1. HfZrO4 [R-3m]: SevenNet-l3i5 (machine-learned potential) formation energy -3.37 eV per atom
2. AgNiAsCl [R3m]: PBE formation energy -0.13 eV per atom
3. Y2In2AlGaN6 [Pm]: MACE-MPA-0+D3(BJ) (machine-learned potential) formation energy -0.73 eV per atom
4. La2TiMnS6 [Fm-3m]: PBE (remark: doubtful: it includes the strain energy of another functional's geometry) formation energy -1.42 eV per atom
5. GaTe [R3m]: PET-OMAD-S (machine-learned potential) (remark: doubtful: it includes the strain energy of another functional's geometry) formation energy -0.31 eV per atom [experiment: GaTe (C2/m): formation enthalpy -78.8 kJ/mol (298 K, calorimetry)]
6. K2CdF2Cl2 [I4/mmm]: PET-MAD-S 1.6 (machine-learned potential) formation energy -2.23 eV per atom
7. TaNbAsP [Imm2]: PET-MAD-S 1.6 (machine-learned potential) formation energy -0.88 eV per atom
8. InAlO3 [Imma]: AM05 (remark: doubtful: it includes the strain energy of another functional's geometry) formation energy -2.24 eV per atom
9. ScBi2AlO6 [R3]: PBE formation energy -2.22 eV per atom
10. Rb2K2Se3S3 [Cm]: PET-MAD-S 1.6 (machine-learned potential) formation energy -0.97 eV per atom
11. Sr2BiTaO6 [P4/mmm]: BLYP formation energy -2.55 eV per atom
12. PtTaRu2 [Fm-3m]: SCAN formation energy -0.12 eV per atom
13. ZnIn2SiO6 [P4/mmm]: PBE (remark: doubtful: it includes the strain energy of another functional's geometry) formation energy -1.20 eV per atom
14. Pt2Re2S7Se [P3m1]: r2SCAN (remark: doubtful: it includes the strain energy of another functional's geometry) formation energy -0.03 eV per atom
15. Hf3TiO8 [Cmmm]: SevenNet-0 (machine-learned potential) formation energy -3.34 eV per atom
16. WMoN2 [P-3m1]: PET-OMAD-S (machine-learned potential) formation energy -0.51 eV per atom
17. SnHfSi2S8 [Pmmm]: r2SCAN (remark: doubtful: it includes the strain energy of another functional's geometry) formation energy -0.62 eV per atom
18. NaLiMo2O4 [C2/m]: PBEsol formation energy -1.93 eV per atom
19. ZrMn6Si6 [P6/mmm]: PBE formation energy -0.49 eV per atom
20. ScGa2AlN4 [P-42m]: SevenNet-l3i5 (machine-learned potential) formation energy -0.96 eV per atom
21. cubic double perovskite BaBiO3: revTPSS formation energy -1.89 eV per atom
22. SiC [P-6m2]: PBE (remark: doubtful: it includes the strain energy of another functional's geometry) formation energy 1.03 eV per atom [experiment: SiC (cubic, beta, F-43m): formation enthalpy -65.3 kJ/mol (298.15 K)]
23. AgAl3 [C2/m], initially P-1: r2SCAN (remark: doubtful: it includes the strain energy of another functional's geometry) formation energy 0.02 eV per atom
24. BaSr2Ta3O9 [P4/mmm]: PBE formation energy -2.87 eV per atom